Formula & Symmetry & Functional & Result & measured \\
\hline
rhombohedral RuNiF$_6$ & R$\bar{3}$ & r²SCAN & crystal density 4.74 g/cc; formation energy with respect to competing phases -39 meV per atom; E$_{coh}$ per atom 4.12 eV per atom & - \\
tetragonal Cu$_2$NiSc & I4/mmm & r²SCAN & crystal density 7.25 g/cc; formation energy with respect to competing phases 58 meV per atom; E$_{coh}$ per atom 4.37 eV per atom; Fermi-level density of states 0.43 per eV per atom & - \\
monoclinic K$_2$GeTe$_4$ & P2$_1$/c & r²SCAN & crystal density 4.08 g/cc; formation energy with respect to competing phases -6 meV per atom; E$_{coh}$ per atom 2.76 eV per atom & K2GeTe4 (monoclinic): density 4.19 g/cm³ (X-ray density from lattice parameters) \\
rhombohedral ScBiO$_3$ & R3c & r²SCAN & crystal density 7.27 g/cc; formation energy with respect to competing phases 27 meV per atom; E$_{coh}$ per atom 5.51 eV per atom & - \\
cubic antiperovskite Mg$_3$SbN & - & r²SCAN & crystal density 4.23 g/cc; formation energy with respect to competing phases -37 meV per atom; E$_{coh}$ per atom 3.25 eV per atom & - \\
orthorhombic Ga$_3$Au$_2$Pd & Pmc2$_1$ & r²SCAN & crystal density 11.72 g/cc; formation energy with respect to competing phases 30 meV per atom; E$_{coh}$ per atom 3.58 eV per atom; Fermi-level density of states 0.21 per eV per atom & - \\
orthorhombic Th$_3$Te$_4$ & Cmmm & r²SCAN & crystal density 8.17 g/cc; formation energy with respect to competing phases 30 meV per atom; E$_{coh}$ per atom 5.16 eV per atom; Fermi-level density of states 0.67 per eV per atom & - \\
orthorhombic Sm$_2$Te$_3$ & Pnma & r²SCAN & crystal density 7.10 g/cc; formation energy with respect to competing phases -59 meV per atom & density 7.31 g/cm³ (orthorhombic) \\
monoclinic Hf$_5$YN$_6$ & C2/m & r²SCAN & crystal density 12.30 g/cc; formation energy with respect to competing phases 43 meV per atom; E$_{coh}$ per atom 7.28 eV per atom; Fermi-level density of states 0.28 per eV per atom & - \\
Hg2TeO5 & Pna21 & r²SCAN+rVV10 & crystal density 9.45 g/cc; formation energy with respect to competing phases -3 meV per atom; E$_{coh}$ per atom 3.09 eV per atom & - \\
TiPt2 & Immm & r²SCAN & crystal density 15.90 g/cc; formation energy with respect to competing phases 43 meV per atom; E$_{coh}$ per atom 6.27 eV per atom; Fermi-level density of states 0.56 per eV per atom & - \\
MnFeAl & P4/nmm & r²SCAN & crystal density 5.70 g/cc; formation energy with respect to competing phases 45 meV per atom; E$_{coh}$ per atom 4.02 eV per atom; Fermi-level density of states 0.50 per eV per atom & - \\
orthorhombic Cr$_2$SiO$_4$ & Fddd & r²SCAN & crystal density 4.27 g/cc; formation energy with respect to competing phases 113 meV per atom; E$_{coh}$ per atom 5.63 eV per atom & - \\
orthorhombic AuY$_3$O & Pnma & r²SCAN+rVV10 & crystal density 7.60 g/cc; formation energy with respect to competing phases -6 meV per atom; E$_{coh}$ per atom 5.67 eV per atom; Fermi-level density of states 0.12 per eV per atom & - \\
orthorhombic RhZrSi & Pnma & r²SCAN & crystal density 7.69 g/cc; formation energy with respect to competing phases -81 meV per atom; E$_{coh}$ per atom 6.41 eV per atom; Fermi-level density of states 0.61 per eV per atom & - \\
GeSiTe3 & P21/c & r²SCAN+D4 & crystal density 4.80 g/cc; formation energy with respect to competing phases 53 meV per atom & - \\